DFT results

Crystal; Symmetry; Case; Functional; Remark; Result
orthorhombic Al5PAs2Sb2; Imm2; -; optB86b-vdW; doubtful: it includes the strain energy of another functional's geometry; formation enthalpy -0.35 eV atom⁻¹
HfPt2Si2; I4/mmm; on the lattice of HfNi2Si2; DFT-PBEsol; -; lowest zone-center optical phonon frequency (negative if imaginary) -54.70 1/cm
monoclinic AgZnGaS3; Cm; -; PET-OMAD-S (machine-learned potential); -; B_0 70 GPa
rhombohedral LuLaC2; R-3m; -; DFT-PBEsol; -; lowest zone-center optical phonon frequency (negative if imaginary) 99.43 1/cm